gaseous WFCl2, name: dichlorofluorotungsten
functional: binary-encounter-Bethe (BEB) theory on G0W0 levels//ωB97X-D3(BJ)
remark: not checked against measurements
total EI cross section (10 eV): 0.193 Å²
total EI cross section (12 eV): 0.608 Å²
total EI cross section (15 eV): 2.06 Å²
total EI cross section (20 eV): 5.13 Å²
total EI cross section (30 eV): 9.17 Å²
total EI cross section (50 eV): 12.3 Å²

gaseous AsH2(OtBu), name: (tert-butoxy)arsine
functional: binary-encounter-Bethe (BEB) theory on G0W0 levels//ωB97X-D3(BJ)
remark: not checked against measurements
total EI cross section (10 eV): 0.0166 Å²
total EI cross section (12 eV): 0.580 Å²
total EI cross section (15 eV): 2.35 Å²
total EI cross section (20 eV): 6.44 Å²
total EI cross section (30 eV): 12.4 Å²
total EI cross section (50 eV): 17.1 Å²

gaseous RhCl(PF3)2, name: chlorobis(trifluorophosphine)rhodium
functional: binary-encounter-Bethe (BEB) theory on Hartree-Fock orbitals with an ωB97M-V threshold
remark: not checked against measurements
total EI cross section (10 eV): 0.0799 Å²

gaseous V(tBu)Cl3, name: (tert-butyl)trichlorovanadium
functional: binary-encounter-Bethe (BEB) theory on Hartree-Fock orbitals with an ωB97M-V threshold
remark: not checked against measurements
total EI cross section (10 eV): 0.105 Å²
total EI cross section (12 eV): 0.338 Å²
total EI cross section (15 eV): 2.25 Å²
total EI cross section (20 eV): 7.05 Å²
total EI cross section (30 eV): 14.1 Å²
total EI cross section (50 eV): 20.3 Å²

gaseous SnH2Et2, name: diethyldihydridotin
functional: binary-encounter-Bethe (BEB) theory on G0W0 levels//ωB97X-D3(BJ)
remark: not checked against measurements
total EI cross section (10 eV): 0.0405 Å²
total EI cross section (12 eV): 0.730 Å²
total EI cross section (15 eV): 2.74 Å²
total EI cross section (20 eV): 6.99 Å²
total EI cross section (30 eV): 12.8 Å²
total EI cross section (50 eV): 16.8 Å²

gaseous C2H3, name: vinyl radical
functional: binary-encounter-Bethe (BEB) theory on Hartree-Fock orbitals with an ωB97M-V threshold
remark: not checked against measurements
total EI cross section (10 eV): 0.0420 Å²
total EI cross section (12 eV): 0.311 Å²
total EI cross section (15 eV): 0.856 Å²
total EI cross section (20 eV): 1.83 Å²

gaseous Hf(OMe)4(thf), name: tetramethoxo(tetrahydrofuran)hafnium
functional: binary-encounter-Bethe (BEB) theory on Hartree-Fock orbitals with an ωB97M-V threshold
remark: not checked against measurements
total EI cross section (10 eV): 0.167 Å²
total EI cross section (12 eV): 0.804 Å²
total EI cross section (15 eV): 3.23 Å²
total EI cross section (20 eV): 9.42 Å²
total EI cross section (30 eV): 19.8 Å²
total EI cross section (50 eV): 29.3 Å²

gaseous NiI, name: nickel monoiodide
functional: binary-encounter-Bethe (BEB) theory on G0W0 levels//ωB97X-D3(BJ)
remark: not checked against measurements
total EI cross section (10 eV): 0.376 Å²
total EI cross section (12 eV): 1.21 Å²
total EI cross section (15 eV): 2.53 Å²
total EI cross section (20 eV): 4.23 Å²
total EI cross section (30 eV): 6.52 Å²
total EI cross section (50 eV): 8.35 Å²

gaseous SnCl(NH2), name: amidochlorotin
functional: binary-encounter-Bethe (BEB) theory on G0W0 levels//ωB97X-D3(BJ)
remark: not checked against measurements
total EI cross section (10 eV): 0.0440 Å²
total EI cross section (12 eV): 0.824 Å²
total EI cross section (15 eV): 2.58 Å²
total EI cross section (20 eV): 5.20 Å²
total EI cross section (30 eV): 8.44 Å²
total EI cross section (50 eV): 10.6 Å²

gaseous TiHF2, name: difluorohydridotitanium
functional: binary-encounter-Bethe (BEB) theory on G0W0 levels//ωB97X-D3(BJ)
remark: not checked against measurements
total EI cross section (10 eV): 0.0199 Å²
total EI cross section (12 eV): 0.157 Å²
total EI cross section (15 eV): 0.561 Å²
total EI cross section (20 eV): 1.80 Å²
total EI cross section (30 eV): 3.67 Å²
total EI cross section (50 eV): 5.41 Å²

gaseous RuO(OH), name: hydroxooxoruthenium
functional: binary-encounter-Bethe (BEB) theory on G0W0 levels//ωB97X-D3(BJ)
remark: not checked against measurements; a ground state's spin is unsure
total EI cross section (10 eV): 0.276 Å²
total EI cross section (12 eV): 0.815 Å²
total EI cross section (15 eV): 1.90 Å²
total EI cross section (20 eV): 3.89 Å²
total EI cross section (30 eV): 6.55 Å²
total EI cross section (50 eV): 8.85 Å²

gaseous PtI4, name: platinum tetraiodide
functional: binary-encounter-Bethe (BEB) theory on G0W0 levels//ωB97X-D3(BJ)
remark: not checked against measurements
total EI cross section (10 eV): 0.922 Å²
total EI cross section (12 eV): 4.04 Å²
total EI cross section (15 eV): 9.53 Å²
total EI cross section (20 eV): 16.6 Å²
total EI cross section (30 eV): 24.6 Å²
total EI cross section (50 eV): 29.0 Å²

gaseous SiMeI3, name: triiodo(methyl)silane
functional: binary-encounter-Bethe (BEB) theory on G0W0 levels//ωB97X-D3(BJ)
remark: not checked against measurements
total EI cross section (10 eV): 0.189 Å²
total EI cross section (12 eV): 2.38 Å²
total EI cross section (15 eV): 6.52 Å²
total EI cross section (20 eV): 12.3 Å²
total EI cross section (30 eV): 19.1 Å²
total EI cross section (50 eV): 22.8 Å²

gaseous Si(vinyl)F, name: fluoro(vinyl)silicon
functional: binary-encounter-Bethe (BEB) theory on G0W0 levels//ωB97X-D3(BJ)
remark: not checked against measurements
total EI cross section (10 eV): 0.137 Å²
total EI cross section (12 eV): 0.615 Å²
total EI cross section (15 eV): 1.58 Å²
total EI cross section (20 eV): 3.51 Å²
total EI cross section (30 eV): 6.46 Å²
total EI cross section (50 eV): 8.82 Å²

gaseous In(CF3), name: (trifluoromethyl)indium
functional: binary-encounter-Bethe (BEB) theory on G0W0 levels//ωB97X-D3(BJ)
remark: not checked against measurements
total EI cross section (10 eV): 0.178 Å²
total EI cross section (12 eV): 0.477 Å²
total EI cross section (15 eV): 1.05 Å²
total EI cross section (20 eV): 2.50 Å²
total EI cross section (30 eV): 5.16 Å²
total EI cross section (50 eV): 8.07 Å²

gaseous ZrCl3(dmp), name: trichloro(3-dimethylaminopropyl)zirconium
functional: binary-encounter-Bethe (BEB) theory on G0W0 levels//ωB97X-D3(BJ)
remark: not checked against measurements
total EI cross section (10 eV): 0.0931 Å²
total EI cross section (12 eV): 0.857 Å²
total EI cross section (15 eV): 4.77 Å²
total EI cross section (20 eV): 12.0 Å²
total EI cross section (30 eV): 22.1 Å²
total EI cross section (50 eV): 30.1 Å²